| compound | symmetry | case | theory | remark | direction-averaged hole mass m_h (harmonic mean) [m0] |
|---|---|---|---|---|---|
| C6H9InF3NO | P21/c | - | DFT-LDA | doubtful | 8.084 |
| TaNbN2 | Imm2 | -2% biaxial strain in the (001) plane | vdW-DF2 | doubtful | 0.174 |